Simulation summary

Compound; Symmetry; Theory; Result
tetragonal Ir8ZnGa5As; P4mm; r²SCAN; "theoretical density 15.79 g/cm^3; energy relative to competing phases 84 meV/atom; cohesive energy 5.37 eV/atom; N(E_F) 0.20 per eV per atom"
monoclinic ordered Sn0.5Ge0.5F2; P2_1; r²SCAN+rVV10; "theoretical density 4.63 g/cm^3; energy relative to competing phases 50 meV/atom; cohesive energy 4.16 eV/atom"
BaLaZn2Si2; P-3m1; r²SCAN; formation enthalpy -0.60 eV/atom
monoclinic NaPtAsS2; P2_1; HSE06; calculated direct band gap 2.73 eV